Simulation summary

According to r2SCAN+rVV10 with HSE06 band edges, P on S's site in Cs2Ni3S4 (P63/mmc) (site 4e at 0 0 0.15) has a zero-phonon line energy E<sub>ZPL</sub> for capture of a hole by the defect with charge -1 of 1.38 eV, a relaxation energy E<sub>rel</sub> (hole capture, initial charge -1) of 0.25 eV, a mean phonon energy of the q → q + 1 hole-capture transition with q = -1 of 15 meV, a lower bound on the Huang–Rhys factor S for hole capture in charge state -1 of 16.6, a classical barrier for nonradiative hole capture in charge state -1 of 1.31 eV and a luminescence band maximum for radiative capture of a hole by the defect with charge -1 of 1.13 eV. At the HSE level, Ti on Mg's site in MgZn7Se8 (F-43m) (remark: further charges may be stable) shows a zero-phonon line energy E<sub>ZPL</sub> for capture of a hole by the defect with charge 0 of 1.49 eV, a relaxation energy E<sub>rel</sub> (hole capture, initial charge 0) of 0.30 eV, a mean phonon energy of the q → q + 1 hole-capture transition with q = 0 of 26 meV, a lower bound on the Huang–Rhys factor S for hole capture in charge state 0 of 11.4, a classical barrier for nonradiative hole capture in charge state 0 of 1.21 eV and a luminescence band maximum for radiative capture of a hole by the defect with charge 0 of 1.20 eV. According to r2SCAN with HSE06 band edges, Cl on O's site in RbIO4 (I41/a) has a zero-phonon line energy E<sub>ZPL</sub> for capture of a hole by the defect with charge 0 of 2.55 eV, a relaxation energy E<sub>rel</sub> (hole capture, initial charge 0) of 1.66 eV, a mean phonon energy of the q → q + 1 hole-capture transition with q = 0 of 25 meV, a lower bound on the Huang–Rhys factor S for hole capture in charge state 0 of 66.5, a classical barrier for nonradiative hole capture in charge state 0 of 0.12 eV and a luminescence band maximum for radiative capture of a hole by the defect with charge 0 of 0.89 eV. At the r2SCAN+rVV10 with HSE06 band edges level, Si on V's site in AgVO3·H2O (Pnma) (remark: further charges may be stable) shows a zero-phonon line for electron capture in charge state 0 of 1.99 eV, a structural relaxation energy after a defect of charge 0 captures an electron of 0.50 eV, a ⟨ħω⟩ (e⁻ capture, initial q = 0) of 113 meV, a classical ΔE<sub>b</sub> for nonradiative electron capture at charge 0 of 1.09 eV, a luminescence band maximum for radiative capture of an electron by the defect with charge 0 of 1.49 eV and an emission FWHM at room temperature for electron capture in charge state 0 of 0.57 eV.